Q: What does CCSD(T)//ωB97X-D3(BJ) give for the gas-phase DI channel e⁻ + BHCl2 → 2e⁻ + BHCl⁺ + Cl (remark: not checked against measurements)?
A: The thermodynamic threshold energy at 0 K is 12.72 eV.

Q: What does r2SCAN on r2SCAN+rVV10 geometries give for one He atom in Al3O3N in non-crystalline form (min.-energy site, 1 cell, d(center–nearest atom) = 2.24 Å in pristine glass, min. contact d(He···O) = 2.32 Å) (remark: not checked against measurements; a learned potential made the glass)?
A: The energy of solution from the gas phase (negative if energetically favourable) is 0.39 eV.

Task: estimate the DFT-r2SCAN result for La,Ga-codoped polar orthorhombic (Pca2_1) Hf0.5Zr0.5O2 with La on 6.25% and Ga on 6.25% of the cation sites and compensating vacancies on 3.12% of the O sites (no applied stress, Hf14Zr14La2Ga2O62 quasirandom supercell (one configuration), homogeneous reversal via polar-spacer layer interchange) (remark: not checked against measurements).
Answer: polarization reversal barrier 25.7 meV per formula unit, ΔE(reversed − initial), same dopant site occupancy 6.2 meV per formula unit and c-axis spontaneous polarization, half the polarization change on switching 41.7 μC cm⁻²

Task: estimate the RPBE//r2SCAN+rVV10 result for the etch step (*N)3Si(NH2) + H2O(g) → (*N)3Si(OH) + NH3(g) (H2O replacing NH2) on β-Si3N4(10-10) (NH2: 4.5 nm⁻², NH: 4.5 nm⁻²) (1.32 nm² supercell) (remark: r2SCAN+rVV10 missed its lab check on barriers).
Answer: ΔE‡ relative to the adsorbed reactants 1.44 eV, transition state energy ETS referenced to the free reactants 1.25 eV and reverse barrier height measured from the adsorbed product state 1.94 eV

Task: estimate the rev-vdW-DF2 result for SiCl2N(CH3)2 on the Co/Si-terminated (110) surface of CoSi2 (remark: this method missed its lab check).
Answer: ΔE_form against gas-phase CH4, NH3, SiH4, HCl and H2 -1.70 eV

Q: What does transition-state theory on r2SCAN+rVV10 give for the reaction Mg (adatom) + In (top layer) → Mg (top layer) + In (adatom) (an adatom's exchange into the top layer) on clean (110)-oriented InP surface (surface cell area 1.47 nm²) (remark: not checked against measurements; its electronic state is in doubt)?
A: The decadic logarithm of the kinetic constant for passing over the barrier, k in s⁻¹, at 400 °C is 6.6, the decadic logarithm of the kinetic constant for passing over the barrier, k in s⁻¹, at 550 °C is 7.8 and the decadic logarithm of the kinetic constant for passing over the barrier, k in s⁻¹, at 700 °C is 8.6.

Q: What does r2SCAN+rVV10 give for a polar o-phase (Pca21) Hf0.5Zr0.5O2 (011) film with 3 layers of metal ions and vacuum on both sides (bulk Ps along c, interleaved Hf and Zr atomic layers, nothing adsorbed, faces named from the direction of Ps as cut) (remark: not checked against measurements; the film left that phase as it relaxed, and what it became depends on the search; the k-mesh can miss a band edge)?
A: The ionisation energy of the positively polarised face is 6.21 eV, the ionisation energy at the polarisation's negative face is 7.63 eV, the electron affinity χ of the positively poled surface is 2.13 eV, the electron affinity of the negative polar surface is 3.55 eV and the theoretical band-gap energy (counting any surface states) is 4.09 eV.

Q: What does RPBE-D3//r2SCAN+rVV10 give for BH3 adsorbed on bare Si(100), with buckled dimers (p(2×2)) (coverage 0.85 per nm², intact) (remark: the same calculation in r2SCAN+rVV10 missed its lab check; partly dissociated, with a bond stretched by over 18%)?
A: The adsorption energy E_ads, with ½ E(B2H6) as the adsorbate reference is -0.81 eV.